First-principles data

crystal, space group, functional, cell volume per atom [Å³ per atom]
orthorhombic GaPdSc2, "Pmma, orthorhombic", r2SCAN, 18.3
BaInAl, Pnma, r2SCAN, 29.9
Ca2Pt3Ga4Sn, P-4m2, r2SCAN, 19.6
monoclinic HNO3, "P2_1/c, monoclinic", r2SCAN+rVV10, 10.1
monoclinic AgIrSr3, "C2/m, monoclinic", r2SCAN, 34.8
tetragonal K2SCl4, "I4/mmm, tetragonal", r2SCAN+rVV10, 28.1
orthorhombic PrSiAs3, "Pna2_1, orthorhombic", r2SCAN, 23.7
orthorhombic AlNaB14, "Imma, orthorhombic", r2SCAN, 7.8
Hf3Mo2Au, P4/mmm, r2SCAN, 18.5
Sc5Re2C7, Cmmm, r2SCAN, 12.2
MnNi5Se, P4/mmm, r2SCAN, 12.3
orthorhombic Ir5Sc2Ge, "Pbam, orthorhombic", r2SCAN, 15.0
tetragonal Pt3PdSr2Si4, "P-4m2, tetragonal", r2SCAN, 18.3
rhombohedral Sn2GaRh4Y, "R-3m, rhombohedral", r2SCAN, 17.1
monoclinic CrMn3MgO8, "C2/m, monoclinic", r2SCAN+U, 10.7
tetragonal Al4AgLa5, "P4/mmm, tetragonal", r2SCAN, 27.7
Cs3LiU2Se6, C2/m, r2SCAN+rVV10, 32.2
orthorhombic CrCoRb2Se4, "Fddd, orthorhombic", r2SCAN+rVV10, 28.5
orthorhombic Al3Zn3Sc2, "Pmmm, orthorhombic", r2SCAN, 16.7
monoclinic Al4InAgTe8, "C2, monoclinic", r2SCAN+rVV10, 31.9
cubic Rh3MgB, "Pm-3m, cubic", r2SCAN, 13.5
orthorhombic Al9Ir3Ba2, "Cmcm, orthorhombic", r2SCAN, 18.6
hexagonal Ga3MnLa3Ge2, "P-62m, hexagonal", r2SCAN, 22.7
tetragonal Fe3Bi3Sr6BaO16, "I4mm, tetragonal", r2SCAN+U, 15.4
cubic EuGeF6, "Fm-3m, cubic", r2SCAN, 18.8
orthorhombic Ga3AgSc2, "Fmmm, orthorhombic", r2SCAN, 18.1
triclinic AgK2SbCl6, "P-1, triclinic", r2SCAN+rVV10, 27.8
trigonal Ga2AgSc3, "P-3m1, trigonal", r2SCAN, 19.2
orthorhombic Pb4Pt2BaNa, "Amm2, orthorhombic", r2SCAN, 27.1
orthorhombic Pt6Rh2Co, "Fmmm, orthorhombic", r2SCAN, 14.6
Pt2AgIn, P4/mmm, r2SCAN, 16.7
tetragonal In2PdZr, "P4/mmm, tetragonal", r2SCAN, 19.6